Calculations on VNO2F6 [Cmmm, No. 65] (at 2 GPa) with r2SCAN+D3(BJ) yield a calculated band gap of 3.6 eV.